Simulation summary

B3LYP-D4/C-PCM with no outer waters predicts that Pb(C2H3N3)2(H2O)3²⁺ (aq) (roughly square pyramidal, singlet, ligand bound by 2 ring N, protonated at ring N ×2; ligand, in any protonation state: 1,2,4-triazole) has a shortest bond length from Pb to the ligand's ring N of 2.494 Å, a longest bond length from Pb to the ligand's ring N of 2.575 Å, a shortest Pb–OH2 bond length of 2.591 angstrom and a maximum Pb–O(water) bond length of 2.720 angstrom.